Simulation summary

## a-InGaZnO4 obtained at a quenching rate of 3 K ps⁻¹, O atom (neighbours In at 2.02 Å (which has 5 O), In at 2.05 Å (5 O), In at 2.17 Å (5 O); 2.24 Å from the defect) at an O vacancy (charge +2; the missing O was bonded to 3 In; nearest metals In at 2.3 Å, In at 2.6 Å, In at 2.7 Å, Ga at 2.8 Å and Ga at 3.1 Å)
LAK on r2SCAN geometries results
remark: such values missed their lab check; a learned potential made the glass
C_Q (e²qQ/h) of ¹⁷O: 5.43 MHz
EFG asymmetry parameter η: 0.33